* rhombohedral barium titanate (11$\bar{2}$0) with a tetragonal iron palladium (001) overlayer: r²SCAN+rVV10 shortest distance across 1.89 Å, interface dipole 0.82 eV
* 3C-SiC(110)–Ti$_3$Pd$_5$ interface: r2SCAN interface energy 2.13 J/m²
* Ca0.5Pb0.5Hf0.25Ti0.75O3/YScO3 on SrTiO3(001): a dielectric-dependent hybrid+SOC (remark: this method failed a lab check: barrier for electrons) electron barrier from the first layer into the second 3.116 eV
* Pd(111) on In2O3(01−12) (corundum structure): r²SCAN+rVV10 spacing 2.02 Å
* AlGaAs$_2$(110)–Ni$_3$Sb interface: r2SCAN interface energy 0.89 J/m²
* silver(001) coating on Ca-terminated orthorhombic perovskite-structured calcium titanate (010): r²SCAN+rVV10 spacing 2.51 Å
* P4/mmm FePt(001) on Fm-3m GeTe(100): r²SCAN+rVV10 shortest distance across 2.49 Å, interface dipole -0.09 eV
* silicon(001) with a silica overlayer, model with a dimer: r²SCAN+rVV10 (remark: an idealized interface; not checked against measurements) inverse interface capacitance with relaxed ions 5.2 m²/F, added equivalent oxide thickness with relaxed ions 1.8 Å
* V3Rh on AlGaN2(000-1): r2SCAN interface energy 0.85 J/m²
* cubic zinc telluride (110) on top of titanium dioxide (101) [I4$_1$/amd]: r²SCAN+rVV10 with HSE06 band edges valence offset (film less substrate) 2.89 eV, conduction offset (film less substrate) 1.33 eV
* hexagonal Ta$_2$GaC(0001)/rhombohedral RbHoO$_2$(0001): r²SCAN+rVV10 with HSE06 band edges (remark: this method failed a lab check: a barrier's change between two metals on one substrate; 4f levels left out) electron barrier 4.33 eV, hole barrier 0.73 eV
* gallium nitride covered by a-Dy$_{0.8}$Ta$_{0.2}$O$_{1.7}$: dielectric-dependent PBE0 (remark: a learned potential made the glass; 4f levels left out) calculated insulator gap 5.756 eV
* tetragonal silver aluminum telluride (110) with a tetragonal barium titanate (210) overlayer: r²SCAN+rVV10 work of separation 1.03 J/m², shortest distance across 1.74 Å
* BiScO3/CaZr0.5Ti0.5O3 on BiScO3(001): a dielectric-dependent hybrid+SOC (remark: this method failed a lab check: barrier for electrons) electron barrier from the first layer into the second 0.181 eV
* largely disordered BeIr/a-ZrO$_2$ gate stack, with 2 interfacial O atoms per nm²: r2SCAN (remark: a learned potential made the glass) work function of the parted electrode 4.814 eV, unrelaxed work of separation 3.449 J/m²
* cubic SiGe(110) on top of tetragonal Si$_3$Ge(112) [diamond structure (110)]: r²SCAN+rVV10 with HSE06 band edges valence offset (film less substrate) 0.22 eV, conduction offset (film less substrate) 0.40 eV
* largely disordered LaTc/a-Al$_2$O$_3$ gate stack, with 4.5 interfacial O atoms per nm²: r²SCAN with HSE06 band edges (remark: a learned potential made the glass; doubtful) hole barrier 5.252 eV
* beryllium(0001) coating on fluorite-structured strontium fluoride (111): r²SCAN+rVV10 with HSE06 band edges electron barrier 3.73 eV
* cubic MgAu(111)/hexagonal CaAgP(10$\bar{1}$0): r²SCAN+rVV10 with HSE06 band edges (remark: this method failed a lab check: a barrier's change between two metals on one substrate) electron barrier 0.17 eV, hole barrier -0.03 eV
* beryllium telluride (001)–Ti$_2$Cu$_3$ interface: r2SCAN interface energy 0.50 J/m²
* cubic strontium titanate (110) on top of hexagonal InGaO$_3$(11$\bar{2}$0): r²SCAN+rVV10 with HSE06 band edges valence offset (film less substrate) 0.76 eV, conduction offset (film less substrate) 0.80 eV
* monoclinic bismuth disulfide (10$\bar{1}$) with a cubic niobium monoxide (100) overlayer: r²SCAN+rVV10 shortest distance across 2.57 Å
* silicon covered by a-Ge$_2$Y$_2$O$_7$: dielectric-dependent PBE0 (remark: a learned potential made the glass; this method failed its lab check) calculated insulator gap 6.034 eV
* bismuth(0001) coating on fluorite-structured thorium dioxide (111): r²SCAN+rVV10 spacing 2.89 Å